Computed values

crystal  symmetry  system  theory  remark  result
triclinic Mg₂Hg₄Te₃Se₃  P1  -  DFT-LDA  doubtful: it includes the strain energy of another functional's geometry  energy of mixing from MgHg2Te3 and MgHg2Se3 in the Imm2 structure 21.76 meV/atom
tetragonal Rb₂CdF₂I₂  I4/mmm  -1.5% biaxial strain in the (001) plane  r2SCAN meta-GGA  -  volume 28.2 Å³/atom
cubic ordered SrBr₀.₂₅Cl₁.₇₅  P4̄3m  -  PBEsol+D3(BJ)  -  mean electron mass 0.37 m_e
ScTeH  P-6m2  -  DFT-LDA  -  volume 15.4 Å³/atom